{"compound": "H_i near the a-HfO2/a-InGaZn4O7 interface", "system": "2.7 Å inside a-HfO2 from interface 1, coordinated by 1 O (q = +1) or by 1 Ga and 1 Zn (q = -1)", "method": "HISS", "remark": "one site in one model; its depth differs with its charge; the same calculation in HSE06 missed its lab check", "U_eff (q = 0) [eV]": -4.53}
{"compound": "gas-phase dissociative electron attachment e⁻ + borazine → H5B3N3 (SMILES [B]1NBNBN1) + H⁻", "method": "PBE0-D3(BJ)//ωB97X-D3(BJ)", "remark": "not checked against measurements", "0 K thermochemical limit for the reaction [eV]": 3.83}
{"compound": "sinoite (disilicon dinitride oxide)", "system": "fluorine incorporated on the nitrogen sublattice", "method": "DD-RSH-CAM", "d_NN(F–Si) at q = -2 [angstrom]": 1.87, "distance of the F atom from the lattice site, charge -2 [angstrom]": 1.93}
{"compound": "bare TiN(100)", "system": "bis(cyclopentadienyl)ruthenium adsorbed on a full inhibitor layer of butanal (bound by butanal → C4H7O* + ½ H2; 5.6 per nm²), less one molecule per cell,, 1.78 nm² cell", "method": "transition-state theory on rev-vdW-DF2//r²SCAN+rVV10", "remark": "not checked against measurements; with estimated vibrations", "Arrhenius activation energy of molecular desorption at 250 °C [eV]": 0.37, "log10 of the rate constant for non-dissociative desorption in s⁻¹ at 150 °C": 11.9, "log10 of the rate constant for non-dissociative desorption in s⁻¹ at 250 °C": 12.8}
{"compound": "4H-carborundum", "space_group": "P63mc", "system": "oxygen incorporated on the carbon sublattice, ground-state structure at each charge state q", "method": "hybrid DFT (HSE06)", "remark": "its two charges lie on unlike sites or axes; not checked against measurements", "ε(+1/0) − E_VBM at ΔV/V = -1.5% (hydrostatic) [eV]": 2.348, "ε(+1/0) − E_VBM at ΔV/V = +1.5% (hydrostatic) [eV]": 2.294, "CTL (+1/0) referenced to the valence band edge, +2% in-plane biaxial strain on (001) [eV]": 2.297, "(+1/0) charge transition level above the VBM at -1% strain under uniaxial stress along [100], most favorable defect orientation [eV]": 2.165, "(+1/0) charge transition level above the VBM at +1% strain under uniaxial stress along [100], most favorable defect orientation [eV]": 2.272}
{"compound": "H-terminated Si(100)-(2×1) (one H per dimer atom)", "system": "gain peak (mostly the bend of CH bonded to two C and Hf; the higher in wavenumber of 2 such) in the infrared difference spectrum (after less before, reacting groups only, field normal to the surface, 20 cm-1 line width) of the step Si-H* + HfCp(NMe2)3 → Si-Hf(C5H5)(NMe2)2* + HNMe2, 1.2 nm² per periodic cell", "method": "r²SCAN+rVV10", "remark": "the product may have lower forms", "vibrational frequency in the harmonic approximation [1/cm]": 1463}
{"compound": "amorphous In-Ga-Zn oxide (In:Ga:Zn = 1:1:2)", "system": "H atom (neighbours Zn at 1.65 Å (which has 3 O), In at 2.10 Å (5 O); nearest O at 2.63 and 2.78 Å) at an O vacancy holding one H (charge +1; as H on metal; the missing O was bonded to 1 In and 2 Zn; nearest metals Zn at 1.8 Å, In at 2.0 Å, Zn at 2.8 Å, Zn at 2.9 Å and Zn at 3.0 Å)", "method": "DFT (r2SCAN)", "remark": "such values missed their lab check, which had only other elements; a learned potential made the glass", "C_Q (e²qQ/h) of ²H [MHz]": 0.043, "η (EFG)": 0.64}
{"compound": "amorphous HfO2 with 6.7 OH/nm²", "system": "reaction O-H* + HfCp2Cl2 → O-Hf(C5H5)Cl2* + CpH (HfCp2Cl2 = dichlorobis(cyclopentadienyl)hafnium) at a full inhibitor layer of aniline (bound by aniline + OH* → C6H6N* + H2O; 4.2 per nm²), less one molecule per cell,, in-plane cell area 1.19 nm²", "method": "optB88-vdW//r²SCAN+rVV10", "remark": "not checked against measurements; one patch of a glass that a learned potential made; other bonds change too", "reaction energy to the adsorbed products, relative to the separated reactants [eV]": -0.34, "energy of the separated products relative to the separated reactants [eV]": -0.05}